{"formula": "monoclinic HfO2", "sg": "P21/c, no. 14", "case": "cobalt at the hafnium position, charge +1, spin 1, about C1 symmetry, nucleus: Hf with 7 O at 2.03 to 2.37 Å, 4.1 Å from the atom with the most spin", "xc": "r2SCAN on HSE06 geometries", "remark": "hardly checked against measurements for such a metal; a lower, rearranged state exists; the ground state is unsure; the isotropic part lacks core polarization", "isotropic ¹⁷⁷Hf hyperfine coupling a [MHz]": -6.18, "axial ¹⁷⁷Hf hyperfine coupling b (A∥ = a + 2b) [MHz]": -0.35}
{"formula": "formation of cyclo[C(CH3)CH2CH2CHCH]* and H* from cyclo[C(CH3)CH2CH2CH2CH]* on the Ru(0001) facet", "xc": "optB88-vdW//rev-vdW-DF2", "remark": "not checked against measurements", "reaction energy (each species adsorbed separately) [eV]": -0.37}
{"formula": "amorphous indium gallium zinc oxide with an atomic ratio of In:Ga:Zn = 1:1:2", "case": "In atom (neighbours O at 2.08, 2.14, 2.23, 2.26, 2.27 and 2.36 Å; nearest metal Zn at 2.99 Å; 5.22 Å from the defect) at an O vacancy holding one H (charge 0; as H on metal; the missing O was bonded to 1 Ga and 2 Zn; nearest metals Ga at 1.8 Å, Zn at 2.1 Å, Zn at 2.7 Å, Zn at 2.8 Å and Zn at 3.7 Å)", "xc": "LAK on r2SCAN geometries", "remark": "a learned potential made the glass; it may ionize in a larger cell; this form is never the stable one in HSE06", "net s spin on the atom (in its PAW sphere) [electrons]": 0.003, "net p spin on the atom (in its PAW sphere) [electrons]": 0.001, "net d spin on the atom (in its PAW sphere) [electrons]": 0.001}
{"formula": "Sr-Ge co-doped wurtzite AlN with 8.33% Sr and 8.33% Ge on the cation sites", "case": "fully relaxed Al40Sr4Ge4N48 supercell, one special quasi-random structure", "xc": "r2SCAN+rVV10", "volume per cation site [Å³]": 22.20, "c/a ratio": 1.608, "mean internal parameter u": 0.3812}
{"formula": "amorphous phase of InGaZnO4 (270 K/ps quench)", "case": "nearest metal to an H on metal at interstitial H (charge -1)", "xc": "r2SCAN ΔSCF", "remark": "not checked against measurements; a learned potential made the glass; without the cell's charged background, about 0.2 eV higher per unit of positive charge; some sites aren't minima in HSE06; some sites include a lasting rearrangement of the glass; most sites probably have a lower form", "core-level Zn 2p binding-energy shift (relative to its element's mean in the defect-free film, mean over 14 sites where that is Zn) [eV]": 0.03, "core-level Zn 2p binding-energy shift (relative to its element's mean in the defect-free film, lowest of 14 sites where that is Zn) [eV]": -0.68, "core-level Zn 2p binding-energy shift (relative to its element's mean in the defect-free film, highest of 14 sites where that is Zn) [eV]": 0.60, "core-level Zn 2p binding-energy shift (relative to its element's mean in the defect-free film, mean over the 9 sites where it's bonded to 3 O and 1 H) [eV]": -0.05, "core-level Zn 2p binding-energy shift (relative to its element's mean in the defect-free film, mean over the 4 sites where it's bonded to 4 O and 1 H) [eV]": 0.12}
{"formula": "silanol-terminated SiO2 (α-cristobalite, (101) face) with 4.9 single ≡Si–OH sites per nm²", "case": "Ga atom (in C2H8GaHfO3; bonded to 2 O and 2 C) of the adsorbed product of the step Hf-O-H* + GaMe3 → Hf-O-GaMe2* + CH4 (earlier: HfCl4 binds at O-H and loses Cl as HCl, then H2O replaces the grafted group's Cl with OH, releasing HCl (three times)), adsorbate coverage of 0.61 per nm²", "xc": "HSE06 ΔSCF on r2SCAN+rVV10 geometries", "remark": "not checked against measurements; the product may have lower forms", "core-level Ga 2p3/2 binding-energy shift (relative to Ga bonded to 3 C in gaseous GaMe3) [eV]": -0.27}
{"formula": "hydroxylated monoclinic ZrO2(-111), with 4.5 bridging OH per nm², carrying the product of O-H* + Ru(EtCp)2 → O-Ru(EtCp)* + EtCpH", "case": "H2 adsorbed, 1.33 nm² periodic slab model", "xc": "rev-vdW-DF2//r2SCAN+rVV10", "remark": "not checked against measurements; the precursor's own reaction is doubtful", "molecular adsorption energy (negative if bound) [eV]": -0.13}
{"formula": "H/Si(001)-(2×1) with ε∥ = +3.0%", "case": "reaction Ge2H6(g) + H* → GeH3* + GeH4(g) (exchange with a surface group; the molecule's Ge atom gives one of its own H atoms to the leaving group, and takes the surface's) at a surface Si atom, 2.51 nm² simulation cell", "xc": "transition-state theory on rev-vdW-DF2//r2SCAN+rVV10", "remark": "not checked against measurements", "log10 of the rate constant of crossing the barrier in s⁻¹ (from the adsorbed state, 800 °C)": 7.0, "log10 of the rate constant of crossing the barrier in s⁻¹ (from the adsorbed state, 1000 °C)": 8.1}
{"formula": "β-Si3N4(0001) with mixed OH/NH termination (6.0 and 6.0 groups per nm², respectively)", "case": "reaction MoF6 → MoF5* + F* (opening one of the surface's Si-N bonds), 1.50 nm² periodic slab model", "xc": "HSE06-D3(BJ)//r2SCAN+rVV10", "remark": "r2SCAN+rVV10 missed its lab check on barriers; a lower path may exist; includes a surface proton's move; other bonds change too; the slab has a lower form", "activation barrier (from the adsorbed state) [eV]": 3.02}
{"formula": "gas-phase ligand exchange Ir(acac)(CO)2 + Al(CH3)3 → Ir(CH3)(CO)2 + Al(acac)(CH3)2", "case": "acac: acetylacetonate", "xc": "ωB97M-V//ωB97X-D3(BJ)", "Eckart tunneling factor at the highest transition state (100 °C)": 1, "Eckart tunneling factor at the highest transition state (200 °C)": 1, "Eckart tunneling factor at the highest transition state (300 °C)": 1, "Eckart tunneling factor at the highest transition state (400 °C)": 1}
{"formula": "gas-phase reaction Fe(CO)4(N2) → Fe(CO)3(N2) + CO", "xc": "ωB97M-V//PBE0-D3(BJ)", "remark": "this method missed its lab check; unsure, as CCSD(T) disagrees; a ground state's spin is unsure", "bond dissociation enthalpy at 298 K [kJ/mol]": 106.2, "Gibbs energy of reaction at 298 K and 1 bar [kJ/mol]": 49, "Gibbs energy of reaction at 500 K and 1 bar [kJ/mol]": 11, "Gibbs energy of reaction at 700 K and 1 bar [kJ/mol]": -28}
{"formula": "amorphous In-Ga-Zn oxide (In:Ga:Zn = 1:2:1)", "case": "mean spectrum of 8 random O atoms, defect-free, quenched sample 2, 1 eV broadening, energy scale calibrated to ZnO's measured peak", "xc": "r2SCAN with a full core hole", "remark": "not checked against measurements; a learned potential made the glass", "peak cross-section of the O K-edge absorption (1st of 2 peaks) [Mb]": 0.90, "peak cross-section of the O K-edge absorption (2nd of 2 peaks) [Mb]": 0.84}